Crystal, Space group, Case, Theory, Surface energy [J/m2]
chromium uranate (CrUO₄), "Pbcn, no. 60", (111)-oriented surface, DFT (r2SCAN), 1.25